DFT results

## TaMoCo3Ni3 (Amm2), neutral Ta-on-Co antisite (site 1 of 2), 32-atom cell, from the pure elements
DFT (r2SCAN) results
remark: doubtful: it includes the strain energy of another functional's geometry
defect formation enthalpy ΔHf: 1.33 eV

## trigonal W2S3Se (P3m1), neutral oxygen interstitial defect, 24-atom cell, from the pure elements
PBE+D3(BJ) results
defect formation enthalpy ΔHf: 0.74 eV

## trigonal Al4ScInN6 (P3m1), neutral scandium antisite on the aluminum site (site 3 of 4), 36-atom cell, from the pure elements
DFT (PBEsol) results
defect formation enthalpy ΔHf: -0.44 eV

## monoclinic PtTiZr2Si4 (Pm), neutral silicon vacancy (next to 2 Pt, 2 Si, 2 Ti and 3 Zr), 32-atom cell, from the pure elements
DFT (PBE) results
defect formation enthalpy ΔHf: 0.74 eV

## GeSi7 (P-43m), neutral Si vacancy (next to 4 Si), 32-atom cell, Ge-rich
DFT (r2SCAN) results
remark: doubtful: it includes the strain energy of another functional's geometry
defect formation enthalpy ΔHf: 4.18 eV

## alpha-NaAlO2 (R-3m), neutral Al vacancy, under +1.2% of biaxial strain in the (0001) plane (on the ordered crystal's own axes), 28-atom cell, from the pure elements
PBE+rVV10L results
remark: doubtful: it includes the strain energy of another functional's geometry
defect formation enthalpy ΔHf: 11.33 eV

## triclinic Sb4S3Te3 (P-1), neutral tellurium vacancy (3-fold site), 30-atom cell, from the pure elements
MACE-MPA-0 (machine-learned potential) results
defect formation enthalpy ΔHf: 1.11 eV

## cubic Co3O4 (Fd-3m), neutral cobalt vacancy (4-fold site), 28-atom cell, O-rich
DFT (PBEsol) results
remark: not the ground state
defect formation enthalpy ΔHf: -1.26 eV

## MoSi4C5 (P3m1), neutral Mo vacancy, 40-atom cell, from the pure elements
DFT (LDA) results
remark: doubtful: it includes the strain energy of another functional's geometry
defect formation enthalpy ΔHf: 3.32 eV

## tetragonal In4CuAg (I422), neutral copper vacancy, 24-atom cell, from the pure elements
DFT (PBEsol) results
defect formation enthalpy ΔHf: 0.32 eV

## trigonal Ga3InSe4 (P3m1), neutral gallium vacancy (site 1 of 3), 32-atom cell, from the pure elements
PBE+D3(BJ) results
defect formation enthalpy ΔHf: 2.56 eV

## monoclinic Ge4SSe2Te (Pm), neutral tellurium vacancy, 32-atom cell, from the pure elements
SevenNet-l3i5 (machine-learned potential) results
remark: doubtful: it includes the strain energy of another functional's geometry
defect formation enthalpy ΔHf: 1.25 eV

## rhombohedral Al2Ga3P2As3 (R3m), neutral hydrogen interstitial defect, 30-atom cell, from the pure elements
DFT (PBE) results
defect formation enthalpy ΔHf: 1.82 eV

## trigonal Sn2SiGe3 (P3m1), neutral silicon antisite on the tin site (site 1 of 4), 36-atom cell, from the pure elements
DFT (PBEsol) results
remark: doubtful
defect formation enthalpy ΔHf: -0.07 eV

## monoclinic Zn4S2SeTe (Pm), neutral zinc vacancy (site 2 of 4), 32-atom cell, from the pure elements
DFT (PBE) results
defect formation enthalpy ΔHf: 2.76 eV

## trigonal MoTaCN (P3m1), neutral nitrogen vacancy, 36-atom cell, from the pure elements
DFT (PBE) results
defect formation enthalpy ΔHf: 2.78 eV